crystal & system & method & remark & result \\
\hline
amorphous multicomponent oxide with In, Ga and Zn cations in a mole ratio of 2:1:2 & O atom (bonded to 1 In, 1 Ga and 1 Zn at 1.82 to 2.15 Å), melt-quench model no. 4, without defects & HSE06 on r2SCAN geometries & such values missed their lab check; a learned potential made the glass & ¹⁷O quadrupolar coupling constant C_Q 6.24 MHz \\
gaseous C12H28O4Si (SMILES CC(C)O[Si](OC(C)C)(OC(C)C)OC(C)C) & from the crystal with space group I41/a, 2 formula units per primitive cell & rev-vdW-DF2 & - & dipole moment 0.00 D; lowest harmonic wavenumber 20 cm^-1; mean bond length ⟨d(Si–O)⟩ 1.640 angstrom \\
methyl-terminated amorphous SiO₂ with residual OH (2.8 Si-CH₃ and 1.4 OH per nm²), a model of SiOCH & reaction [C7H5O2]* + Ru(tmm)(CO)3 → [C7H5O2]Ru(tmm)(CO)2* + CO (Ru(tmm)(CO)3 = tricarbonyl(trimethylenemethane)ruthenium) at a full inhibitor layer of benzoic acid (bound by PhCOOH + OH* → C7H5O2* + H2O; 0.7 per nm²), cell footprint 1.45 nm², gas pressure set to 10 Pa & transition-state theory on HSE06-D3(BJ)//r2SCAN+rVV10 & not checked against measurements; an unconfirmed saddle; one patch of a glass that a learned potential made; the slab may have a lower form; with estimated vibrations & base-10 logarithm of the per-site net rate in s⁻¹ at 150 °C, assuming no competing reactions -16.4; base-10 logarithm of the per-site net rate in s⁻¹ at 250 °C, assuming no competing reactions -13.4; base-10 logarithm of the per-site net rate in s⁻¹ at 350 °C, assuming no competing reactions -11.3 \\
amorphous multicomponent oxide with In, Ga and Zn cations in a mole ratio of 3:1:2 & O atom (bonded to 3 In and 1 Zn; 3.24 Å from the defect) at interstitial H (charge -1; as H on metal; nearest metals In at 1.7 Å, Ga at 1.9 Å, Zn at 2.9 Å, Ga at 3.0 Å and Ga at 3.2 Å) & DFT (r2SCAN) & such values missed their lab check; a learned potential made the glass; usually not the lowest form at this charge & ¹⁷O quadrupolar coupling constant C_Q -1.69 MHz; EFG asymmetry parameter η 0.68 \\